Calculated properties

crystal  symmetry  case  method  shortest P-Cu distance [Å]  displacement of P off the lattice site [Å]
Cu (copper)  Fm-3m, No. 225  pair of substitutional F and P atoms on the Cu sublattice, 108-site supercell, pair separation 3.93 Å, lattice-site separation 4.37 Å, 2 common host neighbors  r2SCAN  2.51  0.01